Simulation summary

Q: What does WC give for AlNbTiC [P-6m2] (under uniaxial strain of +3% in the [0001] direction)?
A: The N(E) within ~0.2 eV of E_F is 0.343 states/eV per atom.